1. SrCaIn₂Al₂Te₄Se₄ (P2): r²SCAN hole effective mass (harmonic mean over directions) 0.746 m₀, mixing enthalpy with respect to P422 SrCaIn₂Al₂Te₈ and P422 SrCaIn₂Al₂Se₈ 20.27 meV/atom
2. Hf2VPt (P4/mmm), (110) surface, 4.6 Å film: PBEsol work function Φ 4.02 eV
3. tistarite (Ti₂O₃): r²SCAN near-Fermi-level density of states (DOS, window half-width ≈ 0.4 eV) 0.533 states/eV per atom
4. ZrSeTe (C2/m): TM theoretical VBM–CBM gap 0.00 eV
5. HfS (I4₁md), (110)-oriented surface, 17.9 Å thick: HSE06 theoretical min. direct gap 0.508 eV
6. Mg₄HfAg₅ (P4/mmm), (101)-oriented surface, 12.5 Å thick: HSE06 work function Φ 3.83 eV
7. Ag₉Cu (Pmmm), (110)-oriented surface, 6.9 Å thick: LDA (remark: doubtful: it includes the strain energy of another functional's geometry) γ_surf 1.33 J m⁻²
8. Cs4Cl3Br (I4/mmm), (100) surface, 7.0 Å film: MACE-MPA-0 (machine-learned potential) γ_surf 0.12 J m⁻²